DFT results

According to hybrid DFT (HSE06), a (11-20)-oriented surface of trigonal Na2CdSTe [P3m1] (film 9.1 angstroms in thickness) has an ionization energy of 5.17 eV.
At the HLE16 level, a (11-20)-oriented surface of trigonal CsRbZn2P2 [P-3m1] (film 8.1 angstroms in thickness) shows an ionization energy of 3.88 eV.
According to DFT (PBEsol), a (11-20)-oriented surface of trigonal GaSiO3 [P-31m] (film 9.4 angstroms in thickness) has an ionization energy of 7.42 eV.
At the rVV10 level, a 2D slab of rhombohedral Ca2MnI6 [R-3] (1-layer slab) shows an ionization energy of 6.07 eV.
According to r²SCAN+D3(BJ), a 2D slab of trigonal SiBiTe3 [P-31m] (2-layer stack) has an ionization energy of 5.27 eV.
According to DFT (PBEsol), the (001) surface of ScSbO4 [P21/c] (13.2 Å film) has an ionization energy of 6.87 eV.
At the DFT-LDA level, a (100)-oriented surface of monoclinic In2Ga2S5Se [C2] (film 9.3 angstroms in thickness) (remark: doubtful: the cells may differ in a second way, such as a distortion that only some of them made, so their differences needn't come from the stated change) shows an ionization energy of 6.24 eV.
At the hybrid DFT (HSE06) level, a (100)-oriented surface of tetragonal LaZnPO [P4/nmm] (film 8.0 angstroms in thickness) shows an ionization energy of 4.18 eV.
According to HLE17, a (001)-oriented surface of cubic PtS2 [Fd-3m] (film 12.5 angstroms in thickness) has an ionization energy of 7.01 eV.
At the HSE03 level, a 2D slab of monoclinic Sc2Bi2Sb2Te9 [Cm] (1-layer slab) shows an ionization energy of 5.36 eV.
According to HSE12, a (010)-oriented surface of monoclinic ordered CuTe0.5Se1.5 [Cc] (film 17.1 angstroms in thickness) has an ionization energy of 5.43 eV.
According to TASK, a (110)-oriented surface of orthorhombic YNbIr2Sb2 [Pmn2_1] (film 8.0 angstroms in thickness) has an ionization energy of 3.42 eV.
According to DFT (r2SCAN), a (010)-oriented surface of orthorhombic Na2AuCoO4 [Amm2] (film 7.2 angstroms in thickness) (remark: not the ground state) has an ionization energy of 4.27 eV.
At the HSE12 level, a neutral Te-on-S antisite defect (site 1 of 4) in a sheet of Sb6S4Te5 (30-site supercell) (remark: doubtful) shows an ionization energy of 5.31 eV.
At the PBEsol+D3 level, a (10-10)-oriented surface of trigonal Zn6Se5Te [P31m] (film 12.1 angstroms in thickness) shows an ionization energy of 5.65 eV.
According to hybrid DFT (HSE06), a (10-10)-oriented surface of trigonal Cs2ScCoBr6 [P-3m1] (film 6.6 angstroms in thickness) has an ionization energy of 4.05 eV.
At the vdW-DF3-opt1 level, a (100)-oriented surface of orthorhombic ordered Hg0.2Zn0.8Te [Imm2] (film 8.7 angstroms in thickness) shows an ionization energy of 5.30 eV.
According to hybrid DFT (HSE06), a (11-20)-oriented surface of rhombohedral ordered ScP0.5As0.5 [R-3m] (film 3.8 angstroms in thickness) has an ionization energy of 5.11 eV.
At the HISS+SOC level, a (100) film of CsHSe (about 10 Å thick (on the ordered crystal's own axes)) shows an ionization energy of 4.93 eV.
According to DFT (r2SCAN), the (11-20) surface of KRhF6 [R-3] (7.5 Å film) has an ionization energy of 8.22 eV.
At the TASK level, a (100)-oriented surface of tetragonal CaGa2SiN4 [I-42m] (film 7.4 angstroms in thickness) shows an ionization energy of 5.23 eV.
At the vdW-DF-cx level, a 2D slab of trigonal ordered In0.5Ga0.5Se [P3m1] (3-layer stack) (remark: doubtful) shows an ionization energy of 5.43 eV.
At the hybrid DFT (HSE06) level, a (010)-oriented surface of monoclinic Cd5SSe2Te2 [Cm] (film 4.4 angstroms in thickness) shows an ionization energy of 6.14 eV.
According to HSE12, a (11-20)-oriented surface of rhombohedral ordered Mg0.5Cd0.5Te [R3m] (film 4.6 angstroms in thickness) has an ionization energy of 6.31 eV.
At the hybrid DFT (HSE06) level, a film with its surfaces parallel to the (11-20) planes of BaTiF6 (≈7 Å thick, F → Br substitution at the outermost F sites) shows an ionization energy of 8.03 eV.
At the DFT (PBEsol) level, a (100)-oriented surface of tetragonal K2MgSnTe4 [I-42m] (film 12.8 angstroms in thickness) shows an ionization energy of 5.46 eV.
At the DFT (PBEsol) level, the (100) surface of TiGeO4 [I-4m2] (3.7 Å film) shows an ionization energy of 8.17 eV.
At the DFT-LDA level, a (11-20)-oriented surface of hexagonal RbAlPH [P6_3mc] (film 9.9 angstroms in thickness) shows an ionization energy of 3.61 eV.
According to HSE06+D3, a 2D slab of orthorhombic LaBrI2 [Cmcm] (2-layer stack) has an ionization energy of 6.88 eV.
At the DFT (PBEsol) level, a (100)-oriented surface of orthorhombic PtGeS [Pca2_1] (film 8.8 angstroms in thickness) shows an ionization energy of 4.85 eV.
At the hybrid DFT (HSE06) level, the (001) surface of Ca3CrN3 [Cmcm] (12.5 Å film) shows an ionization energy of 3.45 eV.
At the DFT (r2SCAN) level, the (100) surface of ZrPbO4 [I41md] (10.4 Å film) shows an ionization energy of 7.34 eV.